Calculated properties

r2SCAN+rVV10 predicts that the (10-11) surface of Na2CdS2 (P3m1) (remark: may be polar) has a γ_surf of 0.43 J/m^2. HSE06 gives CoFe8Ga7Te8O48 (P312) an atomic volume of 10.5 Å³/atom. r²SCAN gives Fe3Sn intermetallic (Pm-3m) an average surface energy of the equilibrium crystal shape of 1.42 J/m^2, a flatness of the equilibrium crystal shape of 1, an elongation of the equilibrium crystal shape of 1, a sphericity of the Wulff shape of 0.92 and a formation energy of a 5 nm nanoparticle of 0.254 eV atom⁻¹. r²SCAN gives the (210) surface of Hf2Be2Ga (P4/mbm) a work function of 4.64 eV. r2SCAN+rVV10 gives PbLa2Te4 (I-42d) a bulk modulus of 50 GPa. r²SCAN gives the iron rhodium silicide Fe3Rh3Si2 (Pmmm) a total magnetic moment per atom of 1.29 μB per atom. HSE06 with spin-orbit coupling where it matters, averaged at 300 K, over all directions predicts that chalcopyrite cadmium silicon diphosphide has an avg. mh* at the HSE06 level of 0.44 mₑ. As measured, it has a hole mass of 0.7 m_e (chalcopyrite). RPBE predicts that a (20-1) slab of zirconium cobalt silicide Zr3CoSi3 (C2/m) has a hydrogen adsorption energy calculated with the RPBE functional of -0.58 eV, an adsorption energy of OH calculated with the RPBE functional of -1.666 eV and a DFT-RPBE adsorption energy of atomic hydrogen minus that of OH of 1.09 eV. r²SCAN predicts that InGeSe (R-3m) has a ΔHf of -0.45 eV atom⁻¹. r²SCAN predicts that a (011) slab of Hf8Sn7GeO32 (Fmmm) has a γ_surf of 1.42 J/m^2. HSE06+D3 gives CuAl5Te8 (P-42m) a ΔHf of -0.46 eV atom⁻¹. r2SCAN, against HSE06's band edges gives a Fe(Al) center in B1 aluminium nitride a donor energy level below the bottom of the conduction band of 4.70 eV, an EA − EV of 2.37 eV and a depth of the deepest CTL from the closest band edge of 2.37 eV. r²SCAN gives the (001) surface of NaNdFeWO6 (P21) (remark: 4f levels left out) a VBM depth below vacuum of 2.75 eV. r²SCAN gives TiCo4Ga3 intermetallic (I4/mmm) a bulk modulus of 178 GPa. r²SCAN predicts that a (11-20) slab of magnesium zirconium trioxide (R3c) has a VBM depth below vacuum of 6.87 eV. r²SCAN gives K4MgBr6 (R-3c) a G-modulus of 10 GPa and a modulus of elasticity in tension of 24 GPa.